Calculated properties

We ran PBEsol at r2SCAN's lattice on Al on Ga's site in wurtzite GaN [P63mc] (charge 0, C3v symmetry) and found that its mean separation of the defect's aluminum atom from 4 neighbouring nitrogen atoms is 1.902 Å.